Simulation summary

r2SCAN predicts that Co₄Al₃Ge (cobalt aluminum germanide) [Pmmm] has a ρ of 7.04 g cm⁻³, a signed distance to the hull of all other phases (positive above) of 27 meV atom⁻¹, a cohesive energy of 4.59 eV/atom and a total DOS at the Fermi energy of 0.25 per eV per atom.

r²SCAN+rVV10 predicts that Ho2InTe [Cmcm] has a ρ of 8.63 g cm⁻³, a signed distance to the hull of all other phases (positive above) of -24 meV atom⁻¹ and a total DOS at the Fermi energy of 0.44 per eV per atom.

PBEsol predicts that InGa₂AlO₆ (indium gallium aluminum oxide) [C2/c] has a ρ of 5.67 g cm⁻³.

PBEsol gives GeN₃Ti₄ [P6₃/mmc] a ρ of 5.84 g cm⁻³, a signed distance to the hull of all other phases (positive above) of -4 meV atom⁻¹ and a total DOS at the Fermi energy of 0.45 per eV per atom.